MoPt3Cu2 (P4/mmm), (101) surface, 10.7 Å film
functional: HSE06
remark: doubtful: it includes the strain energy of another functional's geometry
γ_surf: 2.1 J/m2

trirutile MgBi2O6(001) slab, 19.6 Å slab
functional: PBEsol
γ_surf: 1.7 J/m2